Simulation summary

crystal	symmetry	method	volume per atom [Å3/atom]
AuAg4In	Pm	PET-OMat-S (machine-learned potential)	18.7